Calculated properties

r2SCAN ΔSCF predicts that a Bi–C defect pair (Bi_Ge–C_Ge) in diamond-cubic germanium (at the measured lattice, charge -1, atom: C with 3 Ge at 1.98 to 2.00 Å, part of the defect) (remark: such values missed their lab check; one k-point can split like atoms by about 0.3 eV; less sure, as charge may have moved towards the hole) has a C 1s binding energy minus that of carbon substituting for germanium in charge state 0 of -1.61 eV and a final-state component of the C 1s CLS (vs. C_Ge with q = 0) of -0.25 eV. PBEsol (partly with r2SCAN force constants) + T-matrix and Boltzmann transport predicts that a Mn interstitial defect in cubic gallium(III) arsenide (charge +2, 5 unpaired electrons, no free-carrier scattering, 1e20 defects/cm³, 300 K, relaxation-time approximation) (remark: the same calculation in r2SCAN missed its lab check on dopants that give free carriers; the defect's scattering is probably a little low; leaves out scattering by the defect's spin or reorientation) has a vibrational frequency below which modes carry 50% of the phonon heat flux of 1.4 THz and a phonon mean free path at 50% cumulative thermal conductivity of 260 nm. LAK on r2SCAN geometries gives an O atom (bonded to 1 In and 3 Zn; 2.53 Å from the defect) at interstitial H (charge -1; as H on metal; nearest metals Zn at 1.8 Å, In at 2.0 Å, In at 2.1 Å, Zn at 2.9 Å and Zn at 2.9 Å) in amorphous In-Zn-O with In:Zn = 1:2 (remark: such values missed their lab check; a learned potential made the glass; usually not the lowest form at this charge; includes a lasting rearrangement of the glass) a ¹⁷O quadrupole coupling C_Q (eQV_zz/h) of -2.86 MHz. r2SCAN+rVV10 on rescaled r2SCAN geometries predicts that hydrogen trapped by the niobium vacancy in niobium diboride in P6/mmm (H next to 1 B) (remark: not checked against measurements; the real crystal is probably full of vacancies, unlike this ideal one) has a binding energy E_b between the vacancy and the H interstitial (zero-point vibrations omitted, positive if binding is favourable) of 1.09 eV and a H–vacancy binding energy (relative to interstitial H, positive for attraction, with r2SCAN ZPE correction) of 1.13 eV. G0W0@ωB97X-D3(BJ)//ωB97X-D3(BJ) gives gaseous SiFCl2I (name: dichlorofluoroiodosilane) (remark: not checked against measurements) a binding energy of occupied level 11 counted down from the HOMO, degenerate levels counted once of 22.1 eV, a binding energy of occupied level 12 counted down from the HOMO, degenerate levels counted once of 25.9 eV, a binding energy of occupied level 13 counted down from the HOMO, degenerate levels counted once of 26.6 eV and a binding energy of occupied level 14 counted down from the HOMO, degenerate levels counted once of 38.0 eV. r2SCAN gives the Mn-N pair (Mn on Mo's site and interstitial N) in Mo in Im-3m (108-site supercell, 3.52 Å apart, sharing 2 host neighbours, N beside 6 Mo) a minimum N-Mo distance of 1.94 Å. r2SCAN molecular dynamics gives a struck P lattice atom in gallium(III) phosphide in F-43m (bonded to 4 Ga, 144-atom cell at 0 K, kicked along [1 0.08 0.09], 55° from pointing at a bonded neighbour, on a line that passes 1.4 Å from the Ga atom 4.3 Å ahead) a maximum PKA displacement at a recoil energy of 6.91 eV of 1.43 Å, a maximum PKA displacement at a recoil energy of 9.95 eV of 2.27 Å, a maximum PKA displacement at a recoil energy of 11.9 eV of 2.71 Å, a maximum PKA displacement at a recoil energy of 14.3 eV of 3.01 Å, a maximum PKA displacement at a recoil energy of 15.7 eV of 5.00 Å and a maximum PKA displacement at a recoil energy of 17.2 eV of 5.33 Å. r2SCAN+rVV10//rev-vdW-DF2 predicts that the reaction SiH4* + Cl* → SiH3* + HCl* on Ru(0001) precovered with 5.9 Cl per nm² (1.02 nm² cell) (remark: the same calculation in rev-vdW-DF2 missed its lab check on clean surfaces' barriers) has a reverse activation barrier from the separately adsorbed products of 1.07 eV.